Computed values

* Be2Cd3SSe4 (I-4m2): PBEsol (remark: without LO-TO splitting) top zone-centre optical mode 502 cm^-1